NH<sub>3</sub> on (CH<sub>3</sub>)<sub>3</sub>CN-precovered Mo(110) (1.7 (CH<sub>3</sub>)<sub>3</sub>CN/nm²), A = 1.75 nm² | RPBE//rev-vdW-DF2 (remark: the same calculation in rev-vdW-DF2 missed its lab check on clean surfaces; the clean surface's cell may differ in width) | weakening of adsorption relative to the clean surface (positive if weaker) 0.04 eV
COOH adsorbed on Ru(0001) precovered with 1.3 (Cp) per nm², 1.59 nm² cell | rev-vdW-DF2 (remark: this method missed its lab check on clean surfaces; the clean surface's cell may differ in width) | weakening of adsorption relative to the clean surface (positive if weaker) -0.12 eV
atomic Cl adsorbed on Si-terminated MnP-type RhSi(011) (axes b < a < c) precovered with 3.8 (Cp) per nm², 1.58 nm² cell | r2SCAN+rVV10//rev-vdW-DF2 (remark: the same calculation in rev-vdW-DF2 missed its lab check on clean surfaces; the layer rearranges into a higher form than its reference, and a lower one may exist; the search may have missed a lower arrangement of the layer; the clean surface's cell may differ in width) | weakening of adsorption relative to the clean surface (positive if weaker) 0.40 eV
RhCl(PF3)2 adsorbed on Rh(111) with an H precoverage of 12.7 nm⁻², 1.57 nm² cell | r2SCAN+rVV10//rev-vdW-DF2 (remark: the same calculation in rev-vdW-DF2 missed its lab check on clean surfaces; it may split as it lands; the slab's lower magnetic state isn't used) | weakening of adsorption relative to the clean surface (positive if weaker) 0.56 eV
atomic Al adsorbed on Al/Ni-terminated NiAl(110) precovered with 12.2 Al per nm², A = 1.64 nm² | rev-vdW-DF2 (remark: this method missed its lab check on clean surfaces; the surface itself rearranges; the clean surface's cell may differ in width) | weakening of adsorption relative to the clean surface (positive if weaker) -0.47 eV
Ir(EtCp)(cod) adsorbed on Ir(111) precovered with 7.4 O per nm², 1.61 nm² cell, cod: 1,5-cyclooctadiene | r2SCAN+rVV10//rev-vdW-DF2 (remark: the same calculation in rev-vdW-DF2 missed its lab check on clean surfaces; includes a transfer of charge that depends on the cell, and is probably overstated; it binds differently on the clean surface) | weakening of adsorption relative to the clean surface (positive if weaker) 0.04 eV